DFT results

Crystal	Space group	Functional	K0 [GPa]
HfPtZn	P-62m, No. 189	SevenNet-0 (machine-learned potential)	152
Gd2Co2B3C	P1, No. 1	PET-OMat-S (machine-learned potential)	140
BaNi3Zn2	P6/mmm, No. 191	PET-OMat-S (machine-learned potential)	85
CaZn3Al	I4mm, No. 107	GGA-PBEsol	62